Formula	Case	Functional	Thermochemical reaction threshold ΔE(0 K) [eV]
gas-phase dissociative ionization e⁻ + PhOMe → OPh + CH3⁺ + 2 e⁻	parent molecule: anisole	ωB97M-V//ωB97X-D3(BJ)	12.47